{"formula": "titanium niobium selenide TiNb3Se8", "sg": "P-3m1, trigonal", "xc": "rMS-RPBEl", "remark": "doubtful: it includes the strain energy of another functional's geometry", "formation energy [eV/atom]": -0.81}